Within PBE, the (010) face of ordered CdS0.75Se0.25 (space group Cm) (10.6 Å film) is found to have a surface energy σ of 0.29 J/m2.